crystal & space group & theory & remark & result \\
\hline
Ag$_{2}$S & P2$_{1}$2$_{1}$2$_{1}$, #19 & r²SCAN & with most of the surface rearranged & flatness of the equilibrium crystal shape 1.127; equilibrium crystal shape (ECS) sphericity Ψ 0.94 \\
ZrO2 & Pca21 & r2SCAN+rVV10 & - & flatness of the equilibrium crystal shape 1.119 \\
Li2MnSiO4 & Pmn21 & r²SCAN & - & flatness of the equilibrium crystal shape 1.73; area fraction of the dominant facet family in the Wulff shape 37 %; ⟨γ⟩_Wulff 0.85 J/m² \\
BaY$_{2}$NiO$_{5}$ & Immm, #71 & r²SCAN & - & flatness of the equilibrium crystal shape 1.01; ⟨γ⟩_Wulff 1.15 J/m²; energy of formation for a particle 5 nanometres in size -2.929 eV/atom \\
mullite-type BiMn$_{2}$O$_{5}$ & - & r²SCAN & - & flatness of the equilibrium crystal shape 1.09; equilibrium crystal shape (ECS) sphericity Ψ 0.892 \\
Hf$_{3}$SnO$_{8}$ & P2, #3 & r²SCAN & - & flatness of the equilibrium crystal shape 1.12; area fraction of the dominant facet family in the Wulff shape 32 %; equilibrium crystal shape (ECS) sphericity Ψ 0.92 \\
farringtonite (Mg$_{3}$(PO$_{4}$)$_{2}$) & - & r²SCAN & - & flatness of the equilibrium crystal shape 1.03; area fraction of the dominant facet family in the Wulff shape 50 %; ⟨γ⟩_Wulff 0.91 J/m² \\
Zn$_{4}$Se$_{3}$S & R3m, #160 & r2SCAN+rVV10 & - & flatness of the equilibrium crystal shape 1; ⟨γ⟩_Wulff 0.56 J/m²; equilibrium crystal shape (ECS) sphericity Ψ 0.905 \\
Ca$_{2}$La$_{2}$MgTi$_{3}$O$_{12}$ & P1, #1 & r²SCAN & - & flatness of the equilibrium crystal shape 1.018; area fraction of the dominant facet family in the Wulff shape 15 %; equilibrium crystal shape (ECS) sphericity Ψ 0.94 \\
GdInO3 & P63cm & r²SCAN & - & flatness of the equilibrium crystal shape 1; ⟨γ⟩_Wulff 1.181 J/m²; energy of formation for a particle 5 nanometres in size -2.646 eV/atom \\
ZnTiN$_{2}$ & Pna2$_{1}$, #33 & r²SCAN & - & flatness of the equilibrium crystal shape 1.018; ⟨γ⟩_Wulff 1.89 J/m² \\
ZnGaAsS & R3m, #160 & r2SCAN+rVV10 & - & flatness of the equilibrium crystal shape 1; equilibrium crystal shape (ECS) sphericity Ψ 0.907 \\
NaCu$_{3}$Se$_{2}$ & C2/m, #12 & r2SCAN+rVV10 & - & flatness of the equilibrium crystal shape 1.41; area fraction of the dominant facet family in the Wulff shape 30 %; ⟨γ⟩_Wulff 0.51 J/m²; energy of formation for a particle 5 nanometres in size -0.358 eV/atom; equilibrium crystal shape (ECS) sphericity Ψ 0.91 \\
SrAg4Ga2 & I4/mmm & r2SCAN+rVV10 & - & flatness of the equilibrium crystal shape 1; elongation of the Wulff polyhedron 1.17; equilibrium crystal shape (ECS) sphericity Ψ 0.97 \\
Cd$_{3}$Al$_{2}$Se$_{6}$ & R3, #146 & r2SCAN+rVV10 & with most of the surface rearranged & flatness of the equilibrium crystal shape 1; ⟨γ⟩_Wulff 0.49 J/m² \\
Ag$_{2}$SnSe$_{2}$S & Cmc2$_{1}$, #36 & r2SCAN+rVV10 & - & flatness of the equilibrium crystal shape 1.42; area fraction of the dominant facet family in the Wulff shape 39 %; ⟨γ⟩_Wulff 0.354 J/m² \\
Zn2VN3 & Cmc21 & r²SCAN & - & flatness of the equilibrium crystal shape 1.27; area fraction of the dominant facet family in the Wulff shape 33 %; ⟨γ⟩_Wulff 1.54 J/m² \\
Y$_{2}$GaSe & P6$_{3}$/mmc, #194 & r2SCAN+rVV10 & with most of the surface rearranged & flatness of the equilibrium crystal shape 1; ⟨γ⟩_Wulff 0.838 J/m²; energy of formation for a particle 5 nanometres in size -1.123 eV/atom \\
Ag$_{2}$GeSeS$_{2}$ & Cmc2$_{1}$, #36 & r2SCAN+rVV10 & - & flatness of the equilibrium crystal shape 1.155; area fraction of the dominant facet family in the Wulff shape 30 %; ⟨γ⟩_Wulff 0.39 J/m² \\
Bi$_{6}$RuO$_{12}$ & P$\bar{1}$, #2 & r²SCAN & - & flatness of the equilibrium crystal shape 1.09; area fraction of the dominant facet family in the Wulff shape 23 %; ⟨γ⟩_Wulff 0.352 J/m² \\
Li$_{2}$GeOS$_{2}$ & Cmc2$_{1}$, #36 & r²SCAN & - & flatness of the equilibrium crystal shape 2.419; area fraction of the dominant facet family in the Wulff shape 51 %; ⟨γ⟩_Wulff 0.26 J/m²; energy of formation for a particle 5 nanometres in size -1.317 eV/atom \\
TiAs4O12 & Pbcn & r²SCAN & - & flatness of the equilibrium crystal shape 1.11; area fraction of the dominant facet family in the Wulff shape 38 %; equilibrium crystal shape (ECS) sphericity Ψ 0.91 \\
CaBi$_{2}$ & C2/m, #12 & r2SCAN+rVV10 & with most of the surface rearranged & flatness of the equilibrium crystal shape 1.062; ⟨γ⟩_Wulff 0.42 J/m²; energy of formation for a particle 5 nanometres in size -0.382 eV/atom \\
Cs$_{2}$S$_{2}$O$_{6}$ & P6$_{3}$mc, #186 & r²SCAN & - & flatness of the equilibrium crystal shape 1; ⟨γ⟩_Wulff 0.18 J/m² \\